Calculated properties

compound & space group & system & theory & remark & formation energy [eV per atom] \\
\hline
HfMoO$_5$ & C2/m & Cm-type order, 86% pairs of dissimilar atoms & DFT (LDA) & doubtful: it includes the strain energy of another functional's geometry & -2.9 \\
NbMoS4 & P-6m2 & - & PET-OMat-S (machine-learned potential) & doubtful: it includes the strain energy of another functional's geometry & -0.9 \\
Pb3HfTi2O9 & Cmmm & - & SevenNet-0 (machine-learned potential) & - & -2.4 \\
Eu$_2$Zn$_5$Si$_3$ & P4mm & - & PBE+U & - & -0.3 \\
Zr4TiO10 & R-3m & - & DFT-PBE & doubtful: it includes the strain energy of another functional's geometry & -3.2 \\
KMgLuH6 & P3m1 & - & DFT-PBEsol & - & -0.2 \\
ZrTa$_2$C$_3$ & C2/m & - & SCAN & doubtful: it includes the strain energy of another functional's geometry & -0.8 \\
BaCoPtAs$_2$ & I$\bar{4}$m2 & - & PW91 & not the ground state; doubtful: it includes the strain energy of another functional's geometry & -0.6 \\
SnPbSi6 & P-42m & - & DFT (r2SCAN) & - & 0.2 \\
Cu$_2$PbGeS$_4$ & I$\bar{4}$ & - & DFT (r2SCAN) & - & -0.4 \\
Ni$_2$SeTe & P$\bar{3}$m1 & - & PW91 & - & -0.1 \\
SbVTe$_4$ & P$\bar{6}$m2 & - & DFT (LDA) & doubtful: it includes the strain energy of another functional's geometry & 0.0 \\